Calculated properties

Within r2SCAN (VASP), Te_N at the (111) intrinsic stacking fault in AlN [F-43m, cubic] (q = +1) is found to have a Bader charge of Te (on the site nearest the fault plane) of -1.6 e, a shortest Te-Al distance (on the site nearest the fault plane) of 2.391 Å, a displacement of Te off its site (on the site nearest the fault plane) of 0.04 Å, a Bader charge of Te (far from the fault) of -1.5 e, a shortest Te-Al distance (far from the fault) of 2.382 Å and a displacement of Te off its site (far from the fault) of 0.03 Å.
Within r2SCAN meta-GGA, the H–Cl complex (H_i–Cl_Te) in zinc-blende CdTe (q = 0) is found to have a Bader charge of Te (mean over 4 atoms 5.1 Å from the defect's centre) of -0.58 e and a Bader charge of Cd (mean over 2 atoms 5.1 Å from the defect's centre) of 0.59 e.